Co$_{3}$In$_{2}$Ge (space group Cmmm, #65) by DFT (PBEsol) (remark: without LO-TO splitting) => highest phonon wavenumber at q = 0 (without LO–TO splitting) 291 1/cm